Computed values

scandium manganese germanide (Sc₂MnGe₂) in P4/mbm, (100) facet, 6.5 Å film / HISS (remark: not the ground state; doubtful: it includes the strain energy of another functional's geometry) / specific surface energy: 1.56 J/m^2
vanadium gallium germanide (V₄GaGe) in P4/mmm / LDA / electronic DOS in a window of about ±0.4 eV centered on the Fermi energy: 0.805 states/eV per atom
fluorite CaF₂, Pb substitutional on Ca, 1 in 16 / HSE06 / theoretical largest energy gap near the Fermi level: 7.500 eV / theoretical HOMO-LUMO gap: 7.500 eV [observed: undoped CaF2 (Fm-3m): band gap 12.5 eV]
Ti6CSb2 in Fm-3m, (101) surface, 14.3 Å film / HISS (remark: doubtful: it includes the strain energy of another functional's geometry) / specific surface energy: 1.43 J/m^2
IrRhNi2Al4 in R-3m, (11-20) surface, 4.2 Å film / r²SCAN+rVV10 / electronic DOS in a window of about ±0.2 eV centered on the Fermi energy: 0.560 states/eV per atom
CdI2-type HfS₂ / MGGAC / theoretical largest energy gap near the Fermi level: 1.585 eV / theoretical HOMO-LUMO gap: 1.585 eV [observed: band gap 1.9 eV]
zirconium titanium nitride (ZrTi₂N₃) in P3̄m1, Hf substitutional on Zr, 1 in 8 / r²SCAN+rVV10 / substitution energy: -0.01 eV
YTiSi₂O₇ in C2, neutral vacancy on the O sublattice (site 2 of 4), 33-atom cell / r²SCAN / theoretical HOMO-LUMO gap: 0.922 eV
intermetallic ScTiCo₂ (110) surface in P4/mmm, 8.4 Å film / PBEsol+DMFT / largest long-lived d-shell local moment in the paramagnetic state: 0.238 μB / largest instantaneous d-shell magnetic moment: 1.645 μB / quasiparticle mass enhancement factor m*/m_b: 1.387
CaPtGa2, (010) film, about 10 Å thick, with Ba for the outermost Ca / HSE06 (remark: doubtful) / electronic DOS in a window of about ±0.2 eV centered on the Fermi energy: 0.363 states/eV per atom
chromium tungsten nitride (CrWN₂) in Cm, Ni substitutional on Cr, 1 in 8 / PBEsol / unit-cell edge length a: 4.931 angstrom / cell length b: 2.874 angstrom / lattice parameter c: 5.504 angstrom / mean distance between the dopant and its 6 nearest neighbours: 2.186 angstrom / change in average atomic volume: 0.390 %
RuNi2Cu in R3m, (11-20) surface, 6.4 Å film / PBEsol / work function Φ: 4.64 eV